La5Zn2Sn (space group I4/mcm)
functional: r²SCAN+D3(BJ)
mean density of states in a window of roughly ±0.4 eV centred on E_F: 1.074 states/eV per atom

AlGaGe2Se2 (space group P2/m)
functional: PET-OMat-S+D3(BJ) (machine-learned potential)
G_H: 21.23 GPa
Hill-averaged Young's modulus: 53.27 GPa
frequency of the highest optical mode at Γ in the computed cell: 384.4 1/cm
energy of mixing ΔE_mix (reference states: GaGeSe and AlGeSe, both in space group R-3m): -3.347 meV atom⁻¹
ν_H: 0.255

Cd3Hg2SeTe4 (space group R3m)
functional: DFT-r2SCAN
formation energy from the elements: -0.4 eV/atom

AsSBr (space group P21/m), Ge incorporated on the As sublattice (Ge_As), 1 in 8
functional: r²SCAN+D3(BJ)
length of lattice vector a: 6.246 Å
unit-cell parameter b: 3.708 Å
cell parameter along the c axis: 6.583 Å
average distance from the dopant site to its 6 nearest neighbors: 2.639 Å
volume change per atom: -0.454 %

Sr2InRh3Sn4 (space group P-4m2)
functional: DFT-HSE06
mean density of states in a window of roughly ±0.4 eV centred on E_F: 0.484 states/eV per atom

Zr2TaFe, film, in (110) orientation,, about 9 Å thick
functional: DFT-HSE06
remark: doubtful
largest local spin magnetic moment μ_spin: 2.347 μ_B

PdPtSn2S8 (space group P-1)
functional: r²SCAN+D3(BJ)
formation energy from the elements: -0.5 eV/atom

Na2TiF6 (space group P-31m), O incorporated on the F sublattice (O_F), 1 in 18
functional: DFT-HSE06
length of lattice vector a: 5.424 Å
cell parameter along the c axis: 4.663 Å
mean distance between the dopant and the closest atom: 1.939 Å
volume change per atom: 0.813 %